PbCu₂O₃ (No. 65), with the lattice vectors of BaCu₂O₃
functional: r²SCAN+rVV10
density of states within about 0.2 eV of the Fermi level: 0.325 states/eV per atom

Co₄PtAl₅ (No. 123), shear strain of +3.38% between the [110] and [001] directions
functional: TASK
density of states within about 0.2 eV of the Fermi level: 0.267 states/eV per atom

LaMgAuAg (R3m)
functional: MS-PBEl
density of states within about 0.2 eV of the Fermi level: 0.666 states/eV per atom
mean Fermi velocity: 5.109 10⁵ m/s

La₂AgAuIn₂Ga₄ (No. 5), +1.6% biaxial (001) strain at constant perpendicular cell length
functional: vdW-DF-C09
density of states within about 0.2 eV of the Fermi level: 0.319 states/eV per atom

titanium diselenide (TiSe₂) (No. 136)
functional: mTASK
density of states within about 0.2 eV of the Fermi level: 0.067 states/eV per atom

WRuIr₂ (No. 139)
functional: r2SCAN meta-GGA
density of states within about 0.2 eV of the Fermi level: 0.630 states/eV per atom
mean Fermi velocity: 4.776 10⁵ m/s
Drude plasma energy (mean over directions): 5.867 eV
Drude plasma energy (in the basal plane): 5.472 eV
Drude plasma energy (along c): 6.587 eV
resistivity times mean free path, ρλ (mean over directions): 8.654 10⁻¹⁶ Ω m²

Hf₂ZrVN₄ (No. 187)
functional: DFT (PBEsol)
density of states within about 0.2 eV of the Fermi level: 0.539 states/eV per atom
shear modulus (Hill average): 139.7 GPa
Young's modulus (Hill average): 358.9 GPa
elastic constant C11: 492.8 GPa
elastic constant C12: 153.8 GPa
elastic constant C13: 167.3 GPa

ZrNbVW (No. 216), with the lattice vectors of TiNbVW
functional: DFT-LDA
density of states within about 0.2 eV of the Fermi level: 1.313 states/eV per atom
mean Fermi velocity: 4.652 10⁵ m/s

ZrNbGa₂Sb₂ (No. 99)
functional: r²SCAN+SOC
density of states within about 0.2 eV of the Fermi level: 0.572 states/eV per atom

ZnPtSn (F-43m)
functional: MS-PBEl
density of states within about 0.2 eV of the Fermi level: 0.373 states/eV per atom
mean Fermi velocity: 11.10 10⁵ m/s

Ti₂RuPdGa₂ (No. 187), under 12 GPa
functional: DFT (PBEsol)
density of states within about 0.2 eV of the Fermi level: 0.548 states/eV per atom

WAs (No. 129)
functional: sX-LDA
density of states within about 0.2 eV of the Fermi level: 0.398 states/eV per atom
mean Fermi velocity: 7.595 10⁵ m/s

V4WCr (P4/mmm)
functional: r2SCAN meta-GGA
density of states within about 0.2 eV of the Fermi level: 1.212 states/eV per atom

MgAuIn (No. 216)
functional: DFT-LDA
density of states within about 0.2 eV of the Fermi level: 0.381 states/eV per atom
mean Fermi velocity: 10.96 10⁵ m/s
shear modulus (Hill average): 23.17 GPa
Young's modulus (Hill average): 63.50 GPa
elastic constant C11: 110.2 GPa
elastic constant C12: 67.01 GPa

Ba2V2Se2OF2 (I4/mmm)
functional: GAM
remark: not the ground state; doubtful
density of states within about 0.2 eV of the Fermi level: 0.506 states/eV per atom

Al4N3P (P3m1)
functional: MS1
density of states within about 0.2 eV of the Fermi level: 0.032 states/eV per atom

LaY₂Cu (No. 123)
functional: vdW-DF2
density of states within about 0.2 eV of the Fermi level: 1.465 states/eV per atom
mean Fermi velocity: 2.635 10⁵ m/s

rhombohedral antimony, (112̄0) biaxial strain, ε = +0.5%
functional: PBEsol+SOC
remark: doubtful: the k-mesh, or the interpolation on it, may be too coarse
density of states within about 0.2 eV of the Fermi level: 0.068 states/eV per atom

LaCuO (No. 129)
functional: DFT (PBEsol)
density of states within about 0.2 eV of the Fermi level: 0.238 states/eV per atom

V3Mo2 (I4/mmm), on the lattice of Ti3Mo2
functional: HSE06 hybrid DFT
density of states within about 0.2 eV of the Fermi level: 0.943 states/eV per atom

WIr (No. 123)
functional: SG4
density of states within about 0.2 eV of the Fermi level: 0.437 states/eV per atom
mean Fermi velocity: 7.867 10⁵ m/s
Drude plasma energy (mean over directions): 7.243 eV
Drude plasma energy (in the basal plane): 7.508 eV
Drude plasma energy (along c): 6.682 eV
resistivity times mean free path, ρλ (mean over directions): 8.182 10⁻¹⁶ Ω m²

Au₃Zn (No. 221)
functional: SCAN
density of states within about 0.2 eV of the Fermi level: 0.310 states/eV per atom

YCu₃Ga₂ (No. 65), with the lattice vectors of YCu₃Al₂
functional: DFT-LDA
density of states within about 0.2 eV of the Fermi level: 0.366 states/eV per atom

Zr₂CoSi₂ (No. 12), -0.8% [010] uniaxial strain
functional: DFT-LDA
density of states within about 0.2 eV of the Fermi level: 0.723 states/eV per atom

TiRuRhSn (No. 216)
functional: r²SCAN-L
density of states within about 0.2 eV of the Fermi level: 1.191 states/eV per atom
mean Fermi velocity: 1.826 10⁵ m/s

W2Ru2CN (Imm2), on the lattice of Ti2Ru2CN
functional: DFT-LDA
density of states within about 0.2 eV of the Fermi level: 0.626 states/eV per atom

NiZnGaAl (F-43m)
functional: optB88-vdW
density of states within about 0.2 eV of the Fermi level: 0.573 states/eV per atom
mean Fermi velocity: 6.901 10⁵ m/s

MgHf₃N (No. 221)
functional: DFT-LDA
density of states within about 0.2 eV of the Fermi level: 0.476 states/eV per atom
shear modulus (Hill average): 77.67 GPa
Young's modulus (Hill average): 200.1 GPa
elastic constant C11: 271.9 GPa
elastic constant C12: 100.2 GPa
elastic constant C44: 72.64 GPa

Ti₂Hf₃CN₄ (No. 187)
functional: rev-vdW-DF2
density of states within about 0.2 eV of the Fermi level: 0.780 states/eV per atom

V₂PdSi₂ (No. 71), with the lattice vectors of Ti₂PdSi₂
functional: DFT (PBEsol)
density of states within about 0.2 eV of the Fermi level: 0.674 states/eV per atom

Zr5RuAl4 (P4/mmm)
functional: HSE06 hybrid DFT
density of states within about 0.2 eV of the Fermi level: 0.550 states/eV per atom

PtNiSi2 (Pmc21), on the lattice of CoNiSi2
functional: HSE06 hybrid DFT
density of states within about 0.2 eV of the Fermi level: 0.165 states/eV per atom